Computed values

| compound | functional | remark | result |
|---|---|---|---|
| amorphous Si76N24 at 2.412 g/cm³ | r²SCAN+rVV10 | a learned potential made the glass | Young's modulus 135 GPa; average number of nearest neighbors per atom 3.75; bond length (mean) 2.141 Å; energy of formation from the elements -0.215 eV per atom; pressure (−Tr(σ)/3) -2.1 GPa |
| a-Si11Ga10.6In8.3Al7.9O62.2 | r²SCAN with HSE06's shift | a learned potential made the glass | index of refraction (n) for 633 nm light 1.765 |